DFT results

monoclinic ordered YTa₀.₅Nb₀.₅O₄ [#5] by DFT (PBEsol) => formation energy from the elements -3.33 eV/atom
rhombohedral ordered TiPtGe₀.₅Si₀.₅ [#160] by DFT (PBEsol) => formation energy from the elements -0.94 eV/atom
tetragonal YSc₂Rh₃ [#123] by PET-OMAD-S (machine-learned potential) => formation energy from the elements -0.93 eV/atom
monoclinic NbCdBr₄ [#12] by DFT (LDA) => formation energy from the elements -1.09 eV/atom
AlInB2PAs3 [Cm] by MACE-MPA-0+D3(BJ) (machine-learned potential) => formation energy from the elements 0.07 eV/atom
tetragonal CaMnCoP₂ [#119] by DFT (r2SCAN) => formation energy from the elements -0.82 eV/atom
cubic Zr₆CuSn [#200] by hybrid DFT (HSE06) => formation energy from the elements -0.17 eV/atom
rhombohedral SrBiO₃ [#146] by N12 => formation energy from the elements -1.80 eV/atom
orthorhombic Ti₄NiAg [#65] by DFT (r2SCAN) => formation energy from the elements -0.10 eV/atom
ZrAlZn [I4mm] by hybrid DFT (HSE06) => formation energy from the elements -0.29 eV/atom
monoclinic CsC₂O₂ [#12] by DFT (LDA) (remark: doubtful: it includes the strain energy of another functional's geometry) => formation energy from the elements -1.19 eV/atom
BaSnTe2 [R-3m] by DFT (LDA) => formation energy from the elements -1.04 eV/atom
trigonal ordered MoS₀.₅Te₁.₅ [#164] by optPBE-vdW => formation energy from the elements -0.38 eV/atom
Ti4Ga3 [P6/mmm] by DFT (LDA) => formation energy from the elements -0.51 eV/atom
Hf2ZrTiO8 [Cmmm] by N12 => formation energy from the elements -3.32 eV/atom
Co2WSi6 [C222] by DFT (r2SCAN) => formation energy from the elements 0.04 eV/atom
SrMg2Si2O7 [Imm2] by DFT (PBEsol) => formation energy from the elements -2.81 eV/atom
LuTiNO2 [I212121] by DFT (r2SCAN) => formation energy from the elements -2.92 eV/atom
MgTiCuZn [F-43m] by DFT (PBEsol) => formation energy from the elements -0.11 eV/atom
tetragonal Zr₂AgCd [#123] by DFT (r2SCAN) => formation energy from the elements -0.06 eV/atom
IrAlO4 [I41md] by DFT (LDA) => formation energy from the elements -2.15 eV/atom
rhombohedral Sr₄OSe₃ [#166] by optB86b-vdW (remark: doubtful: it includes the strain energy of another functional's geometry) => formation energy from the elements -2.24 eV/atom
tetragonal ordered GaP₀.₄As₀.₄Sb₀.₂ [#119] by DFT (LDA) => formation energy from the elements -0.28 eV/atom
BaAgGe3 [I4mm] by vdW-DF-C09 (remark: doubtful: it includes the strain energy of another functional's geometry) => formation energy from the elements -0.44 eV/atom
cubic Ag₇P [#225] by PET-MAD-S 1.6 (machine-learned potential) => formation energy from the elements 0.11 eV/atom
Cd6Te5Se [P31m] by DFT (r2SCAN) => formation energy from the elements -0.59 eV/atom
HfNi2Cu [I-4m2] by r²SCAN+rVV10 => formation energy from the elements -0.35 eV/atom
rhombohedral MgSc₂ZrO₆ [#146] by vdW-DF-C09 (remark: doubtful: it includes the strain energy of another functional's geometry) => formation energy from the elements -3.72 eV/atom
tetragonal Mg₂CuGaTe₄ [#121] by DFT (PBEsol) => formation energy from the elements -0.49 eV/atom
MoSiC2 [P3m1] by DFT (LDA) => formation energy from the elements 0.18 eV/atom
ZnCd2S2Se [P1] by DFT (LDA) (remark: doubtful: it includes the strain energy of another functional's geometry) => formation energy from the elements -0.55 eV/atom
rhombohedral TaNbMo₂C₃ [#160] by PET-MAD-S 1.6 (machine-learned potential) => formation energy from the elements -0.32 eV/atom